formula & symmetry & system & functional & remark & result \\
\hline
tetragonal Cu$_2$PdY$_3$ & P4/mmm & - & WC & - & average DOS within approximately ±0.2 eV of the Fermi level 0.743 states/eV per atom \\
monoclinic Sn$_2$Au$_2$PdSb$_2$ (1 1 0) & C2/m & 11.9 Å film & HISS+SOC & - & average DOS within approximately ±0.2 eV of the Fermi level 0.289 states/eV per atom \\
hexagonal Ga$_3$Ni$_2$RhZr$_3$ (10-10) & P-62m & 6.0 Å film & hybrid DFT (HSE06) & - & average DOS within approximately ±0.2 eV of the Fermi level 0.762 states/eV per atom \\
orthorhombic Co$_5$Fe$_2$Si (1 0 0) & Pbam & 9.6 Å film & DFT (r2SCAN) & - & average DOS within approximately ±0.2 eV of the Fermi level 0.481 states/eV per atom; spin polarization near E$_F$ -27.47 %; highest spin magnetic moment among all atomic sites 3.238 μB \\
Pd3As2 & Ibam & (010) surface, 5.1 Å film & DFT (PBEsol) & - & average DOS within approximately ±0.2 eV of the Fermi level 0.584 states/eV per atom \\
trigonal Cu$_2$Ni (10-11) & P-3m1 & 10.2 Å film & HSE12s & doubtful: the run may have ended in a false, metastable or unconverged electronic or spin state & average DOS within approximately ±0.2 eV of the Fermi level 0.402 states/eV per atom \\
ZrTaC2 & Pmmn & (010) surface, 9.1 Å film & DFT (LDA) & - & average DOS within approximately ±0.2 eV of the Fermi level 0.204 states/eV per atom \\
Fe3Pt2Pd & P2/m & - & PBEsol+SOC & - & average DOS within approximately ±0.2 eV of the Fermi level 0.657 states/eV per atom; highest spin magnetic moment among all atomic sites 2.867 μB; highest atom-resolved orbital moment m$_L$ in absolute value 0.066 μB \\
In2CuAu3Sn3 & P3m1 & (11-20) surface, 4.6 Å film & DFT (PBEsol) & doubtful & average DOS within approximately ±0.2 eV of the Fermi level 0.438 states/eV per atom \\
orthorhombic Sn$_2$ZnBa & Cmcm & - & hybrid DFT (HSE06) & - & average DOS within approximately ±0.2 eV of the Fermi level 0.244 states/eV per atom \\
Rb2IrO2F4 & C2/m & (110) surface, 5.2 Å film & DFT (PBEsol) & - & average DOS within approximately ±0.2 eV of the Fermi level 0.589 states/eV per atom; spin polarization near E$_F$ 99.36 %; highest spin magnetic moment among all atomic sites 0.336 μB \\
orthorhombic NiCo$_4$ (0 1 0) & Immm & 7.0 Å film & HSE12s & doubtful: the cells may be in different spin or electronic states, so their differences needn't come from the stated change & average DOS within approximately ±0.2 eV of the Fermi level 0.220 states/eV per atom; spin polarization near E$_F$ 11.52 %; highest spin magnetic moment among all atomic sites 2.435 μB \\